Within OFR2, AlScSe2O6F2 (#6) is found to have a mean electron effective mass of 1.66 m_e.